First-principles data

We ran RPBE on cobalt zinc nitride (Co3ZnN) [Pm-3m] (alternating spin-up and spin-down (111) planes) (remark: doubtful: it includes the strain energy of another functional's geometry) and found that its energy relative to the ferromagnetic start is 49.52 meV per Co atom.
We ran PBE on shandite Co3Sn2S2 (NM calculation) and found that its energy relative to the ferromagnetic start is 17.75 meV per Co atom.